the reaction CHCHCC* → C2H2* + C2* on Mo(321) by harmonic transition-state theory on r2SCAN+rVV10//rev-vdW-DF2 (remark: the same calculation in rev-vdW-DF2 missed its lab check on barriers) => base-10 logarithm of the forward reaction rate constant in s⁻¹ at 200 °C 5.7, base-10 logarithm of the forward reaction rate constant in s⁻¹ at 300 °C 6.9, base-10 logarithm of the forward reaction rate constant in s⁻¹ at 400 °C 7.8, lg(k_rev/s⁻¹) at 300 °C, site-normalised, unit coverages -0.1
reaction Al(Me-amd)(CH3)* → Al(Me-amd)* + CH3* on Ru(0001), Me-amd: N,N'-dimethylacetamidinate by harmonic transition-state theory on RPBE//rev-vdW-DF2 (remark: no saddle, as the path falls straight to the products) => base-10 logarithm of the forward reaction rate constant in s⁻¹ at 200 °C 6.9, base-10 logarithm of the forward reaction rate constant in s⁻¹ at 300 °C 7.8, base-10 logarithm of the forward reaction rate constant in s⁻¹ at 400 °C 8.4, lg(k_rev/s⁻¹) at 300 °C, site-normalised, unit coverages 13.1
the reaction cyclo[CCHCHCHCHCH]* → cyclo[CCCHCHCHCH]* + H* on Rh(111) by harmonic transition-state theory on rev-vdW-DF2 (remark: this method missed its lab check on barriers) => base-10 logarithm of the forward reaction rate constant in s⁻¹ at 200 °C 4.0, base-10 logarithm of the forward reaction rate constant in s⁻¹ at 300 °C 5.8, base-10 logarithm of the forward reaction rate constant in s⁻¹ at 400 °C 7.1, lg(k_rev/s⁻¹) at 300 °C, site-normalised, unit coverages 7.3
the reaction Ir(CH2CHCH2)(CO)3* + O* → Ir(CH2CHCH2)(CO)2* + CO2* on Ir(111) by harmonic transition-state theory on RPBE//rev-vdW-DF2 (remark: a bond is so stretched that an adsorbate may be little more than its pieces; a ligand is bound by another atom than usual; a lower path, on which other bonds change too, may exist; only an estimate, as no saddle converged; further bonds break past the saddle) => log10 of the forward rate constant in s⁻¹ at 200 °C, per site at unit coverages 0.9, log10 of the forward rate constant in s⁻¹ at 300 °C, per site at unit coverages 3.0, log10 of the forward rate constant in s⁻¹ at 400 °C, per site at unit coverages 4.4